| Compound | Space group | Case | Functional | Remark | Result |
|---|---|---|---|---|---|
| Ga2O3 (amorphous) | - | Ga atom (with a share of the trapped electrons; neighbours O at 1.82, 1.92 and 1.95 Å; nearest metal Ga at 2.33 Å; 3.89 Å from the defect) at interstitial H (charge -1; as a hydroxyl; nearest metals Ga at 2.5 Å, Ga at 2.5 Å, Ga at 2.8 Å, Ga at 2.9 Å and Ga at 3.1 Å) | LAK ΔSCF on r2SCAN geometries | not checked against measurements; a learned potential made the glass; metals trap two of the electrons; without the cell's charged background, about 0.2 eV higher per unit of positive charge | core-level Ga 2p binding-energy shift (relative to its element's mean in the defect-free film) -0.65 eV |
| a-GaZnO (Ga:Zn = 5:1) | - | Ga atom (with a share of the trapped electrons; neighbours O at 1.89, 1.94 and 2.00 Å; nearest metal Ga at 2.41 Å; 2.54 Å from the defect) at interstitial H (charge -1; as a hydroxyl; nearest metals Zn at 2.5 Å, Ga at 2.5 Å, Ga at 2.6 Å, Ga at 2.6 Å and Ga at 2.8 Å) | LAK ΔSCF on r2SCAN geometries | not checked against measurements; a learned potential made the glass; metals trap two of the electrons; without the cell's charged background, about 0.2 eV higher per unit of positive charge | core-level Ga 2p binding-energy shift (relative to its element's mean in the defect-free film) -0.01 eV |
| a-InGaO (In:Ga = 1:2) | - | Ga atom (with a share of the trapped electrons; neighbours O at 1.90, 1.94 and 2.16 Å; nearest metal Ga at 2.62 Å; 3.17 Å from the defect) at interstitial H (charge -1; as a hydroxyl; nearest metals Ga at 2.5 Å, In at 2.6 Å, Ga at 2.8 Å, In at 2.9 Å and Ga at 2.9 Å) | r2SCAN ΔSCF | not checked against measurements; a learned potential made the glass; metals trap two of the electrons, and in HSE06 such forms are almost never as stable as charge +1; includes a lasting rearrangement of the glass; without the cell's charged background, about 0.2 eV higher per unit of positive charge | core-level Ga 2p binding-energy shift (relative to its element's mean in the defect-free film) -0.43 eV |
| a-InGaZnO (In:Ga:Zn = 2:3:1) | - | Ga atom (neighbours O at 1.85, 1.88, 1.89 and 1.91 Å; nearest metal Zn at 2.93 Å; 2.15 Å from the defect) at an O vacancy (charge +2; the missing O was bonded to 1 In and 2 Ga; nearest metals Ga at 1.9 Å, In at 2.0 Å, Ga at 2.2 Å, In at 2.9 Å and Ga at 3.6 Å) | r2SCAN ΔSCF | not checked against measurements; a learned potential made the glass; includes a lasting rearrangement of the glass; without the cell's charged background, about 0.2 eV higher per unit of positive charge | core-level Ga 2p binding-energy shift (relative to its element's mean in the defect-free film) 0.40 eV |
| a-GaZnO (Ga:Zn = 1:2) | - | nearest metal to an H on metal at an O vacancy holding one H (charge -1; with two electrons trapped on metals) | HSE06 ΔSCF on r2SCAN geometries | not checked against measurements; a learned potential made the glass; without the cell's charged background, about 0.2 eV higher per unit of positive charge; some sites may ionize in a larger cell; some sites include a lasting rearrangement of the glass; most sites are probably less stable than at charge +1 | core-level Ga 2p binding-energy shift (relative to its element's mean in the defect-free film, mean over 10 sites where that is Ga) -0.11 eV; core-level Ga 2p binding-energy shift (relative to its element's mean in the defect-free film, lowest of 10 sites where that is Ga) -0.67 eV; core-level Ga 2p binding-energy shift (relative to its element's mean in the defect-free film, highest of 10 sites where that is Ga) 0.74 eV; core-level Zn 2p binding-energy shift (relative to its element's mean in the defect-free film, mean over 13 sites where that is Zn) -0.08 eV; core-level Zn 2p binding-energy shift (relative to its element's mean in the defect-free film, lowest of 13 sites where that is Zn) -0.31 eV; core-level Zn 2p binding-energy shift (relative to its element's mean in the defect-free film, highest of 13 sites where that is Zn) 0.27 eV |
| a-InGaZnO (In:Ga:Zn = 2:1:2) | - | Ga atom (neighbours O at 1.82, 1.83 and 1.86 Å; H at 1.63 Å; nearest metal Zn at 2.96 Å; 1.63 Å from the defect) at an O vacancy holding two H (charge 0; as two H on metals; the missing O was bonded to 1 In, 1 Ga and 1 Zn; nearest metals Ga at 1.7 Å, Zn at 2.1 Å, In at 2.2 Å, Zn at 3.4 Å and Ga at 3.5 Å) | r2SCAN ΔSCF | not checked against measurements; a learned potential made the glass | core-level Ga 2p binding-energy shift (relative to its element's mean in the defect-free film) 0.42 eV |
| pseudomorphic Al0.25Ga0.75N layer on a GaN(0001) substrate | - | Ga atom (bonded to 3 N at 1.96 to 2.00 Å; 1.9 Å from the defect's centre; 3.5 Å into the Al0.25Ga0.75N from the interface at the N face (000-1) of GaN) at an N vacancy (charge 0; spin moment 1 μB; 4.1 Å into the Al0.25Ga0.75N from the interface at the N face (000-1) of GaN) in a stack | HSE06 ΔSCF | atoms' shifts narrowly missed their lab check; one small model of the interface; the alloy is an ordered stand-in; the mean of any spin-split line | core-level Ga 2p binding-energy shift (relative to the same atom without the defect) -0.29 eV |
| bilayer of a-HfO2 on top of a-InGa3Zn2O8 | - | Ga atom (bonded to 4 O at 1.84 to 1.87 Å; 2.4 Å from the defect's centre; 2.3 Å into the amorphous InGa3Zn2O8 from the interface) at an O vacancy with added H (charge +3; 4.2 Å into the amorphous InGa3Zn2O8 from the interface) in a stack | PBEsol ΔSCF on HSE06 geometries | atoms' shifts narrowly missed their lab check; one small model of the interface; includes a wider rearrangement of the stack; atoms move off their sites; the passivant doesn't stay bonded at the defect | core-level Ga 2p binding-energy shift (relative to the same atom without the defect) 0.94 eV; initial-state part of the Ga 2p shift (relative to the same atom without the defect) 0.94 eV; final-state (screening) part of the Ga 2p shift (relative to the same atom without the defect) 0.00 eV |
| amorphous In-Ga oxide (In:Ga = 1:5) | - | Ga atom (neighbours O at 1.81, 1.83, 1.88 and 2.07 Å; nearest metal Ga at 2.84 Å; 2.88 Å from the defect) at an O vacancy (charge +2; the missing O was bonded to 1 In and 2 Ga; nearest metals In at 2.3 Å, Ga at 2.5 Å, Ga at 2.9 Å, Ga at 3.1 Å and Ga at 3.3 Å) | HSE06 ΔSCF on r2SCAN geometries | not checked against measurements; a learned potential made the glass; includes a lasting rearrangement of the glass; without the cell's charged background, about 0.2 eV higher per unit of positive charge | core-level Ga 2p binding-energy shift (relative to its element's mean in the defect-free film) 0.93 eV |
| zinc-blende GaAs | F-43m | Bi on Ga's site, charge 0, atom: Ga with 4 As at 2.42 to 2.46 Å, 4.1 Å from the defect | HSE06 ΔSCF on r2SCAN geometries | such values missed their lab check, which had only other elements; one k-point can split like atoms by about 0.3 eV | core-level Ga 2p binding-energy shift (relative to the perfect crystal) -0.01 eV |
| InGaZnO4 in a low-density amorphous state at 4.75 g/cm³ | - | Ga atom (neighbours O at 1.83, 1.83 and 1.85 Å; H at 1.62 Å; nearest metal Ga at 2.97 Å; 1.62 Å from the defect) at an O vacancy holding two H (charge 0; as two H on metals; the missing O was bonded to 1 In and 3 Zn; nearest metals Zn at 1.8 Å, In at 1.9 Å, Zn at 2.0 Å, Zn at 3.2 Å and Zn at 3.2 Å) | HSE06 ΔSCF on r2SCAN geometries | not checked against measurements; a learned potential made the glass; includes a lasting rearrangement of the glass | core-level Ga 2p binding-energy shift (relative to its element's mean in the defect-free film) 0.09 eV |
| wurtzite GaN | P63mc | sulfur-magnesium pair (S_N–Mg_Ga), charge 0, atom: Ga with 3 N at 1.91 to 1.92 Å and 1 S at 2.23 Å, 2.2 Å from the defect | PBEsol ΔSCF on r2SCAN geometries | such values missed their lab check, which had only other elements | core-level Ga 2p binding-energy shift (relative to the perfect crystal) 0.32 eV |